trigonal SrZn2P2 (0001)/tetragonal HfO2 (101) | r²SCAN+rVV10 | work of separation: 0.83 J/m2 | minimum interfacial distance: 2.00 angstrom | dipole-induced potential shift at the interface: 0.26 eV
chalcopyrite CaGeN2 (001) on a monoclinic InGa3N4 (010) [wurtzite (11-20)] substrate | r²SCAN+rVV10 with HSE06 band edges | barrier height for holes going from CaGeN2 to InGa3N4: -1.06 eV | barrier height for electrons going from InGa3N4 to CaGeN2: 0.76 eV
orthorhombic VB (010)/orthorhombic GeF2 (011) | r²SCAN+rVV10 | minimum interfacial distance: 1.84 angstrom | dipole-induced potential shift at the interface: -0.67 eV
GaSb (001) contacted by Pd5In3 | r2SCAN meta-GGA | interface energy: 0.47 J/m2
stannite Ag2ZnSnS4 (103) covered by orthorhombic ScSi (111) | r²SCAN+rVV10 with HSE06 band edges (remark: this method failed a lab check: a barrier's change between two metals on one substrate) | n-type SBH: 0.85 eV | p-type SBH: 0.48 eV
P-3m1 Cs2PtC2(11-20) on P4/mbm RbAlF4(001) | r²SCAN+rVV10 with HSE06 band edges | barrier height for holes going from Cs2PtC2 to RbAlF4: 7.40 eV | barrier height for electrons going from RbAlF4 to Cs2PtC2: -0.75 eV
delafossite PtCoO2 (01-12)/tetragonal InGaP2 (100) [zincblende (110)] | r²SCAN+rVV10 (remark: this method failed a lab check: work of separation) | work of separation: 1.22 J/m2
CdS (10-10) contacted by Yb | r²SCAN with HSE06 band edges (remark: this method failed a lab check: a barrier's change between two contacts on one III–V crystal; this method failed a lab check: a barrier's change between two nitrides or other such compounds on Si or Ge) | n-type SBH: -0.24 eV | p-type SBH: 2.41 eV
cubic PtSn2 (111)/monoclinic Y2SiO5 (11-1) | r²SCAN+rVV10 (remark: this method failed a lab check: work of separation) | work of separation: 0.85 J/m2
NiSi2(001)/Si(001) junction with La replacing Ni at the interface, 0.84·10¹⁴ at./cm² | r2SCAN meta-GGA (remark: another sort of site lies lower; an idealized interface; this method failed its lab check) | energy to transfer the dopant from the NiSi2 interior to the interface: -5.49 eV
L12 VRh3 (100)/hexagonal VB2 (10-12) | r²SCAN+rVV10 | work of separation: 5.00 J/m2 | minimum interfacial distance: 2.12 angstrom | work function difference (VRh3 minus VB2): 1.17 eV
β-Mo2N (001)/cubic RuAl (100) | r²SCAN+rVV10 | work of separation: 6.12 J/m2 | minimum interfacial distance: 2.04 angstrom | work function difference (Mo2N minus RuAl): -0.80 eV
ZnO (10-10) contacted by TaB2 | r2SCAN meta-GGA | interface energy: 0.17 J/m2
Fm-3m HfO2(111) on P-3m1 Pr2O2S(0001) | r²SCAN+rVV10 with HSE06 band edges (remark: 4f levels left out) | barrier height for holes going from HfO2 to Pr2O2S: -1.50 eV | barrier height for electrons going from Pr2O2S to HfO2: 0.05 eV
trigonal CaMg2N2 (10-11)/monoclinic ZnWO4 (010) | r²SCAN+rVV10 | work of separation: 1.03 J/m2 | minimum interfacial distance: 1.97 angstrom | dipole-induced potential shift at the interface: -1.09 eV
Nb (110)/ZrO2-ended BaZrO3 (001) (cubic perovskite structure) | r²SCAN+rVV10 | metal–substrate distance: 2.15 angstrom
monolayer α-In2Se3 (tetrahedral In down) in contact with Ti (10-10) | r²SCAN+rVV10 with HSE06 band edges (remark: the sheet didn't stay whole; this method failed a lab check: a barrier's change between two contacts, against spectra) | n-type SBH: 0.406 eV | p-type SBH: 1.131 eV
cubic ScSb (100)/cubic SiC2N4 (100) | r²SCAN+rVV10 (remark: this method failed a lab check: work of separation) | work of separation: 0.14 J/m2
In0.8125Ga0.1875As/In0.5625Al0.4375As heterojunction, pseudomorphic on InP(001) | HSE06 + spin-orbit coupling | barrier height for electrons going from In0.8125Ga0.1875As to In0.5625Al0.4375As: 0.558 eV | barrier height for holes going from In0.8125Ga0.1875As to In0.5625Al0.4375As: 0.313 eV | calculated Eg(In0.8125Ga0.1875As): 0.421 eV | calculated Eg(In0.5625Al0.4375As): 1.293 eV
monoclinic VS4 (11-1) on a γ-AgI (111)B substrate | r²SCAN+rVV10 with HSE06 band edges | barrier height for holes going from VS4 to AgI: -0.04 eV | barrier height for electrons going from AgI to VS4: -0.76 eV
CoAl (110)/Bi2O3 (010) (bismite structure) | r²SCAN+rVV10 (remark: the interface didn't stay intact) | metal–substrate distance: 1.15 angstrom
Cu3Au(111) on RhSi(110) (FeSi structure) | r²SCAN+rVV10 | work of separation: 2.71 J/m2 | work of adhesion Wad (at most 2γ_metal): 2.71 J/m2 | contact angle θ: 48 ° | metal–substrate distance: 1.63 angstrom
Os (0001)/HfO2 (210) (polar orthorhombic hafnia structure) | r²SCAN+rVV10 with HSE06 band edges | n-type SBH: 2.88 eV
InSe (0001) [P6_3/mmc]/tetragonal LiOH (001) | r²SCAN+rVV10 | work of separation: 0.20 J/m2 | minimum interfacial distance: 2.73 angstrom | dipole-induced potential shift at the interface: 0.33 eV
TiN (001)/BaWO4 (101) (scheelite structure) | r²SCAN+rVV10 with HSE06 band edges | n-type SBH: 1.33 eV
cubic CdS (110) on a cubic CdSe (110) substrate | r²SCAN+rVV10 (remark: this method missed its lab check) | barrier height for electrons going from CdSe to CdS: 0.08 eV
Si (111) contacted by Pt2Si, with S segregated at the interface | r2SCAN meta-GGA | interface energy: 0.35 J/m2
cubic TaIr3 (100)/rock-salt MgO (100) | r²SCAN+rVV10 (remark: this method failed a lab check: work of separation) | work of separation: 1.17 J/m2
BP (001) contacted by V3Pd | r²SCAN with HSE06 band edges (remark: this method failed its lab check) | n-type SBH: 0.92 eV | p-type SBH: 1.03 eV
tetragonal Ba2CaWO6 (110)/orthorhombic Rh2S3 (100) | r²SCAN+rVV10 | work of separation: 1.36 J/m2 | minimum interfacial distance: 2.13 angstrom | dipole-induced potential shift at the interface: -2.44 eV
ruthenium containing dissolved tellurium | r2SCAN meta-GGA | SFE change per unit solute content: -44.210 mJ/m² per at.% | stacking-fault formation energy per unit area in the pure metal: 702.062 mJ/m² | solute-induced volume change ΔV per solute atom: 6.179 Å3
interface between amorphous Hf0.6La0.4O1.54N0.17 and GaAs | r2SCAN meta-GGA (remark: a learned potential made the glass; this method failed its lab check) | insulator density: 7.912 g/cm3 | optical dielectric constant of the insulator: 4.410